Within AM05, HfRu$_4$Zn$_2$Ge (space group P4/mmm) is found to have a volume of 14.0 Å³/atom.
ordered Cd$_{0.2}$Zn$_{0.8}$S$_{0.8}$Te$_{0.2}$ (space group R3m) was studied in MACE-MPA-0 (machine-learned potential), where its lowest optical phonon at the zone centre (negative if imaginary) equals 30.55 cm⁻¹.